First-principles data

Crystal & Symmetry & Case & Method & Remark & Formation energy [eV] \\
\hline
Mn₃FeSi₄ & R3 & neutral Fe vacancy (V_Fe), 32-atom cell, μ_i = μ_i(pure element) & HSE06 & doubtful: it includes the strain energy of another functional's geometry & 1.33 \\